First-principles data

According to DFT-r2SCAN, interstitial H near the interface of HfO2/SiO2 on Si0.75Ge0.25(001) strained to Si (6.6 Å into the Si0.75Ge0.25 from interface 4, the lower (001) face of Si0.75Ge0.25 against SiO2, bonded to 2 Si at charge +1, bonded to 1 Si at charge -1) (remark: one site in one model; the same calculation in HSE06 missed its lab check) has a thermodynamic charge-state transition energy (+1/-1) from the valence band top of Si0.75Ge0.25 of 0.29 eV.
According to HISS, a Si vacancy near the interface of SiO2 on Si0.75Ge0.25(001) strained to Si (0.6 Å into the Si0.75Ge0.25 from interface 2, at a site bonded to 2 O + 2 Si) (remark: one site in one model; a metastable level in HSE06; includes a wider rearrangement of the stack; not converged with the cell's size; the same calculation in HSE06 missed its lab check) has a thermodynamic charge-state transition energy (-1/-2) from the valence band top of Si0.75Ge0.25 of 1.11 eV.